DFT results

compound & symmetry & case & functional & remark & largest atomic spin magnetic moment [Bohr magnetons] \\
\hline
Y2NiF8 & #12 & - & DFT (LDA) & - & 1.683 \\
Sr2RuFeO6 & #12 & - & r2SCAN+rVV10 & - & 3.993 \\
Sr2FeO3F & I4mm & - & r2SCAN+rVV10 & - & 3.773 \\
TlMo2O2Cl7 & #2 & scandium-on-molybdenum substitution (5-fold site), 1 in 8 & hybrid DFT (HSE06) & doubtful: the result may have an error that comes from the set-up or the analysis & 0.754 \\
Zn-kapellasite (H6Cu3ZnO6Cl2) & - & silver-on-copper substitution, 1 in 6 & DFT (r2SCAN) & - & 0.706 \\
BaSrZn2 & #160 & europium-on-barium substitution, 1 in 7 & DFT (r2SCAN) & - & 7.004 \\
CuCo2As2O8 (001) & #2 & 18.7 Å film & hybrid DFT (HSE06) & - & 2.683 \\
Mg2Cr2O7 & #12 & - & DFT (r2SCAN) & - & 0.907 \\
RbErO2 (11-20) & #166 & 3.4 Å film & hybrid DFT (HSE06) & - & 2.956 \\
Sr4MoAlO8 & Cmmm & neutral Mo interstitial, 28-atom cell & DFT (r2SCAN) & doubtful: differences from other cells or methods may come from unequal k-meshes, smearings or other settings & 2.168 \\
In2MnZnF6 & Fm-3m & - & DFT (r2SCAN) & - & 4.430 \\
Ba3SiO5 & I4/mcm & Ru substituting for Si, 1 in 4 & r2SCAN+D3(BJ)-ATM & doubtful: differences from other cells or methods may come from unequal k-meshes, smearings or other settings & 1.007 \\
HfZrS2Te2 & - & neutral zirconium-site vacancy in a sheet, 36-atom cell & HISS & - & 0.571 \\
double perovskite Ca2OsInO6 & - & aluminum-on-indium substitution, 1 in 4 & DFT (r2SCAN) & not the ground state & 1.605 \\
double perovskite Ba2YOsO6 & - & zirconium-on-yttrium substitution, 1 in 4 & DFT-PBEsol & not the ground state; doubtful: differences from other cells or methods may come from unequal k-meshes, smearings or other settings & 1.091 \\
Cs3FeBr5 & #140 & - & DFT (r2SCAN) & - & 3.509 \\